Simulation summary

PBEsol predicts that substitutional iridium on the tantalum site (6-fold site) in ε-tantalum mononitride [P-62m] (1 in 18) has a substitution energy E_sub of 5.04 eV.
PET-OMat-S (machine-learned potential) gives substitutional mercury on the silver site in AgBiSn [F-43m] (1 in 8) a substitution energy E_sub of 0.28 eV.